Simulation summary

* hydrogenated amorphous silicon carbonitride (SiCN:H) with 39% H (modelled as Si36N22C28H54), reaction Si-CH3 + H2S → Si-SH + CH4 of one molecule with one Si-CH3 bond, at one 1.88 Å bond picked for a low transition state, with the attacked Si bonded to 1 N and 3 C, and the leaving C to 3 H and 1 Si at angles of 106°, 112° and 116° to the bond: r²SCAN on r²SCAN+rVV10 geometries (remark: not checked against measurements; the glass is a bond-switching model) relative energy ΔE of the reactant complex (free gas + empty glass = 0) -0.10 eV
* a-SiOCN containing 11 at.% H (Si40O40N18C10H14 cell), reaction Si-C + H2O → Si-OH + H-C of one molecule with one Si-C bond, at one 1.98 Å bond picked for a low transition state and for a low product, with the attacked Si bonded to 2 O, 1 N and 1 C, and the leaving C to 2 H and 2 Si at angles of 97°, 109° and 140° to the bond: PBE0-D3(BJ) on r²SCAN+rVV10 geometries (remark: not checked against measurements; the glass is a bond-switching model) relative energy ΔE of the reactant complex (free gas + empty glass = 0) -0.62 eV
* low-k organosilicate glass (SiCOH) with a 1:1 CH3:Si ratio (Si22C22O33H66 supercell), reaction Si-O + HBr → Si-Br + H-O of one molecule with one Si-O bond, at one 1.63 Å bond picked as typical, with the attacked Si bonded to 3 O and 1 C, and the leaving O to 2 Si at an angle of 148° to the bond: r²SCAN+rVV10 (remark: not checked against measurements; the glass is a bond-switching model) relative energy ΔE of the reactant complex (free gas + empty glass = 0) -0.25 eV
* hydrogenated a-SiC containing 42 atom % H (Si40C44H60 supercell), reaction Si-Si + H2 → Si-H + H-Si of one molecule with one Si-Si bond, at one 2.28 Å bond picked as typical, with the attacked Si bonded to 2 C and 2 Si, and the leaving Si to 3 C and 1 Si at angles of 103°, 112° and 117° to the bond: r²SCAN+rVV10 (remark: not checked against measurements; the glass is a bond-switching model) relative energy ΔE of the reactant complex (free gas + empty glass = 0) 0.12 eV